[GGA-PBE] GeSi2O6 (space group C222): mean electron effective mass = 0.54 electron masses
[revPBE+D3(BJ)] Ga₃CaSr₂Ge₃H₃ (space group R3): mean electron effective mass = 0.26 electron masses
[rVV10] Mo₂S₃Se (space group Pm), isolated sheet, 2 layers: mean electron effective mass = 0.53 electron masses
[rSCAN] Al₄GaP₃As₂ (space group Imm2) (remark: doubtful): mean electron effective mass = 0.35 electron masses
[GGA-PBE] Bi₂Te₂S, isolated sheet: mean electron effective mass = 0.11 electron masses
[GLLB-SC] chalcopyrite CdGeP₂: mean electron effective mass = 0.10 electron masses
[r2SCAN meta-GGA] SnGe₂SeTe₂ (space group P3m1): mean electron effective mass = 0.25 electron masses
[r2SCAN meta-GGA] tetragonal HfSrO₃ (space group I4/mcm): mean electron effective mass = 0.61 electron masses